Computed values

- orthorhombic HoReB4 [Pbam]: r2SCAN G 206 GPa, Young's modulus of elasticity 483 GPa
- TiGeO3 [R-3]: r2SCAN+U G 24 GPa, Young's modulus of elasticity 60 GPa
- monoclinic Ag2Ga2TeSe3 [C2]: r2SCAN+rVV10 G 16 GPa, Young's modulus of elasticity 43 GPa
- cubic MnCoRhSb [F-43m]: r2SCAN G 71 GPa, Young's modulus of elasticity 187 GPa